According to rev-vdW-DF2, HgSnSeTe (P63mc) (at 4.5 GPa) has a R(589 nm) of 42.56 %, an optical constant n at 589 nm of 3.851, an imaginary refractive index (589 nm) of 1.812, an optical constant n at 193 nm of 1.094 and an imaginary refractive index (193 nm) of 2.067.
At the DFT (PBEsol) level, titanium iron oxide (Ti3FeO6) (Cmc21) shows a R(589 nm) of 33.14 %, an optical constant n at 589 nm of 2.729, an imaginary refractive index (589 nm) of 1.556, an optical constant n at 193 nm of 2.689 and an imaginary refractive index (193 nm) of 1.672.
According to HSE06+BSE, lanthanum molybdenum oxide (La2MoO6) (I-42m) (at 6 GPa) has a R(589 nm) of 13.20 % and an optical constant n at 589 nm of 2.141.
At the DFT (PBEsol) level, iron thallium oxide (FeTlO3) (R-3) (+0.75% shear strain between [1-100] and [11-20]) shows a R(589 nm) of 35.28 %, an optical constant n at 589 nm of 2.576, an imaginary refractive index (589 nm) of 1.770, an optical constant n at 193 nm of 1.489 and an imaginary refractive index (193 nm) of 1.540.
At the r²SCAN+rVV10 level, In5BAs6 (Pm) (+2% biaxial strain in the (001) plane) shows a R(589 nm) of 37.34 %, an optical constant n at 589 nm of 3.748, an imaginary refractive index (589 nm) of 1.175, an optical constant n at 193 nm of 1.185 and an imaginary refractive index (193 nm) of 2.430.
At the r2SCAN meta-GGA level, intermetallic YAu4Hg2 (I4/mmm) shows a R(589 nm) of 63.81 %, an optical constant n at 589 nm of 2.671, an imaginary refractive index (589 nm) of 4.005 and an imaginary refractive index (193 nm) of 1.611.
According to DFT (PBEsol), SnSi5C2 (Pmm2) (+5.4% shear strain between [010] and [100]) has a R(589 nm) of 65.09 %, an optical constant n at 589 nm of 3.357, an optical constant n at 193 nm of 0.804 and an imaginary refractive index (193 nm) of 2.607.
At the r2SCAN meta-GGA level, In4Al2N3As3 (P3m1) shows a R(589 nm) of 23.86 %, an optical constant n at 589 nm of 2.880, an imaginary refractive index (589 nm) of 0.274, an optical constant n at 193 nm of 1.891 and an imaginary refractive index (193 nm) of 2.265.
At the r2SCAN meta-GGA level, intermetallic Mn2FePtNi2 (P4mm) shows a R(589 nm) of 53.46 %, an optical constant n at 589 nm of 2.804, an imaginary refractive index (589 nm) of 3.103, an optical constant n at 193 nm of 1.151 and an imaginary refractive index (193 nm) of 1.769.
At the r2SCAN meta-GGA level, Co5PdAl6 (Cmmm) shows a R(589 nm) of 42.56 %, an optical constant n at 589 nm of 2.646, an imaginary refractive index (589 nm) of 2.266, an optical constant n at 193 nm of 2.410 and an imaginary refractive index (193 nm) of 2.195.
At the r²SCAN+D3(BJ) level, Hg4Se3S (Cc) (remark: doubtful: the cells may differ in a second way, such as a distortion that only some of them made, so their differences needn't come from the stated change) shows a R(589 nm) of 31.73 %.
According to rev-vdW-DF2, PtNO2F6 (Cmmm) (at 8 GPa) has a R(589 nm) of 15.50 %, an optical constant n at 589 nm of 2.137, an imaginary refractive index (589 nm) of 0.524, an optical constant n at 193 nm of 2.175 and an imaginary refractive index (193 nm) of 0.914.